According to r2SCAN meta-GGA, the zirconium gold carbide Zr4Au2C3 (P-3m1) has a bulk modulus of 173 GPa.